Simulation summary

According to r²SCAN, harmonic, rhombohedral Sc5Hf3N8 [R-3m] (element: N) has a single-axis r.m.s. atomic displacement √⟨u²⟩ of N at T = 298 K (r2SCAN meta-GGA) of 0.059 Å.